{"formula": "tetragonal RhPdCu6", "sg": "No. 123", "case": "neutral palladium-site vacancy (V_Pd), 32-atom cell", "xc": "DFT (PBEsol)", "electronic density of states near the Fermi level (within about 0.4 eV) [states/eV per atom]": 0.707}
{"formula": "tetragonal FeIr6Pt", "sg": "No. 123", "case": "silver substituting for iridium (Ag_Ir) (next to 2 Fe, 8 Ir and 2 Pt), 1 in 24", "xc": "mBEEF", "electronic density of states near the Fermi level (within about 0.4 eV) [states/eV per atom]": 1.039, "DOS spin polarization near E_F [%]": 14.44, "net spin magnetisation per cell [μ_B]": 12.7, "highest spin magnetic moment among all atomic sites [μ_B]": 3.236}
{"formula": "orthorhombic Hf2Zr4Sn2Ge", "sg": "No. 38", "xc": "DFT (r2SCAN)", "electronic density of states near the Fermi level (within about 0.4 eV) [states/eV per atom]": 0.481, "alloy formation enthalpy from the P-62m parent compounds Hf6Sn2Ge and Zr6Sn2Ge [meV per atom]": -28.43}
{"formula": "monoclinic Zr3Ta5C8", "sg": "No. 12", "case": "neutral tantalum-site vacancy (V_Ta) (site 1 of 3), 48-atom cell", "xc": "DFT (r2SCAN)", "electronic density of states near the Fermi level (within about 0.4 eV) [states/eV per atom]": 0.246}
{"formula": "orthorhombic PtAl3", "sg": "No. 63", "xc": "MS-B86bl", "electronic density of states near the Fermi level (within about 0.4 eV) [states/eV per atom]": 0.268}
{"formula": "tetragonal MgSn3", "sg": "No. 139", "case": "gallium substituting for tin (Ga_Sn) (site 2 of 2), 1 in 24", "xc": "DFT (PBEsol)", "electronic density of states near the Fermi level (within about 0.4 eV) [states/eV per atom]": 0.488}
{"formula": "monoclinic ordered Ta1.25Nb0.75C", "sg": "No. 8", "case": "neutral niobium-site vacancy (V_Nb) (site 1 of 3), 36-atom cell", "xc": "HISS", "electronic density of states near the Fermi level (within about 0.4 eV) [states/eV per atom]": 0.237}
{"formula": "B20 NiSi", "sg": "No. 198", "case": "germanium substituting for silicon (Ge_Si), 1 in 16", "xc": "hybrid DFT (HSE06)", "electronic density of states near the Fermi level (within about 0.4 eV) [states/eV per atom]": 0.253}
{"formula": "cubic Hf12Co3Pt", "sg": "No. 202", "xc": "DFT (PBEsol)", "electronic density of states near the Fermi level (within about 0.4 eV) [states/eV per atom]": 1.224}
{"formula": "epsilon-Fe2N-type W2C", "case": "chromium substituting for tungsten (Cr_W), 1 in 18", "xc": "hybrid DFT (HSE06)", "electronic density of states near the Fermi level (within about 0.4 eV) [states/eV per atom]": 0.446}
{"formula": "1T-VS2", "sg": "P-3m1", "case": "Mo substituting for V, 1 in 9", "xc": "DFT (r2SCAN)", "electronic density of states near the Fermi level (within about 0.4 eV) [states/eV per atom]": 0.464, "DOS spin polarization near E_F [%]": 42.21, "net spin magnetisation per cell [μ_B]": 4.077, "highest spin magnetic moment among all atomic sites [μ_B]": 0.692}
{"formula": "tetragonal Ca2CoC", "sg": "No. 122", "case": "strontium substituting for calcium (Sr_Ca), 1 in 12", "xc": "DFT (r2SCAN)", "electronic density of states near the Fermi level (within about 0.4 eV) [states/eV per atom]": 0.588}